Computed values

Q: What does GFN1-xTB (tight binding) give for InGa3P2As2 [Pm]?
A: The K0 is 66 GPa.

Task: estimate the PBEsol result for the AgZr2(001) surface [No. 139] (t_film = 6.1 Å).
Answer: mean density of states in a window of roughly ±0.2 eV centred on EF 1.788 states/eV per atom